Calculated properties

Crystal, Symmetry, System, Theory, Calculated band gap Eg [eV]
C4H12P10S8, P-1, at 2 GPa, r2SCANh, 1.11
triclinic C4H4GaI3N2, P-1, -3.6% (010) biaxial strain, HISS+SOC, 3.47